ClF3 adsorbed on bare Ru(0001), coverage 0.99 per nm², reacted: split into Cl (on Ru) and 3 × F (on Ru), 3 Cl-F bonds opened by r²SCAN+rVV10 => total Bader charge on the initial adsorbate atoms -2.46 e, adsorbate-induced work function change 0.29 eV